Simulation summary

AlCu$_{8}$, thin (100)-oriented layer, ~8 Å thick ({110} of the parent cubic lattice) by LDA (remark: doubtful) -> density of states N(E) averaged over approximately E$_{F}$ ± 0.2 eV 0.282 states/eV per atom
AuPt$_{2}$Sr$_{6}$ (space group P$\bar{3}$1m, no. 162), (11$\bar{2}$0) surface, 11.1 Å thick film by r²SCAN+rVV10 (remark: doubtful) -> density of states N(E) averaged over approximately E$_{F}$ ± 0.2 eV 0.499 states/eV per atom
W$_{2}$TaTi (space group F$\bar{4}$3m, no. 216), (110) surface, 6.7 Å thick film by N12 -> density of states N(E) averaged over approximately E$_{F}$ ± 0.2 eV 1.301 states/eV per atom
MnYSiN (space group P4/nmm, no. 129), (100) surface, 7.2 Å thick film by HSE -> density of states N(E) averaged over approximately E$_{F}$ ± 0.2 eV 0.209 states/eV per atom, spin polarization near E$_{F}$ -44.68 %, highest spin moment of any atom 3.656 μB